As2BaCuMg in I-4m2, tetragonal; r²SCAN; enthalpy of formation: -0.8 eV per atom
CsS4TlY2 in P-6m2, hexagonal; HSE (remark: without LO-TO splitting); highest-frequency Γ mode without LO–TO splitting: 311 1/cm
B2FeO6Tl in R-3, rhombohedral, lattice fixed to that of InFeB2O6; PBEsol+DMFT; long-time d-shell moment in the paramagnet (maximum over sites): 4.699 Bohr magnetons; largest unscreened (instantaneous) d-shell local moment: 4.727 Bohr magnetons
BaC2N2Se2 in C2/c, monoclinic; r²SCAN; mean high-frequency relative permittivity: 3.354; static refractive index n(0) averaged over directions: 1.831